Simulation summary

ordered In<sub>0.25</sub>Ga<sub>1.75</sub>O<sub>3</sub> in P-1, Ga<sub>i</sub> by r²SCAN with HSE06 band edges (remark: further charges may be stable) => zero phonon line (hole capture at charge +1) 3.31 eV, relaxation energy (hole capture at charge +1) 1.37 eV, mean phonon energy (hole capture at charge +1) 48 meV, classical barrier to nonradiative capture (hole capture at charge +1) 0.69 eV, emission peak if radiative (hole capture at charge +1) 1.94 eV, emission width at 300 K (hole capture at charge +1) 0.71 eV